Crystal; Symmetry; Case; Theory; Result; measured
rock salt RbCl; -; P = 0.5 GPa; HSE06@PBE; calculated VBM–CBM gap 6.43 eV; RbCl (NaCl structure, Fm-3m) at ambient pressure: band gap = 8.5 eV
Ru2TaTi; P4/mmm; -; SevenNet-l3i5 (machine-learned potential); lowest zone-center optical phonon frequency (negative if imaginary) -91.41 cm-1; -
GaSrGeH; P3m1; biaxial ε∥ = +3%, (0001) plane; MS2; "strain energy 14.84 meV/atom; ⟨σ∥⟩ (tension positive) 4.190 GPa"; -
perovskite KZnF3; Pm-3m; at 3 GPa; PBEsol; "Poisson's ratio (Hill) 0.314; isotropic aggregate VP 5.971 km/s; transverse wave speed cT in a polycrystalline solid 3.110 km/s; elastic-constant Debye temperature TD 441.6 K"; "KZnF3 (cubic perovskite, Pm-3m) at ambient pressure: Poisson's ratio = 0.289 (295 K, Hill average of measured single-crystal elastic constants, ultrasonic pulse), transverse speed of sound = 3.121 km/s (295 K, isotropic Hill average of measured single-crystal elastic constants, ultrasonic pulse); KZnF3 (perovskite, Pm-3m) at ambient pressure: longitudinal speed of sound = 5.733 km/s (295 K, Hill average of measured single-crystal constants, ultrasonic pulse), Debye temperature = 437.3 K (295 K, from elastic constants, Hill average of measured single-crystal constants, ultrasonic pulse)"